Formula; Space group; Method; Atomic volume [Å³/atom]
Ir2TiGa; Fm-3m; HSE06 hybrid DFT; 14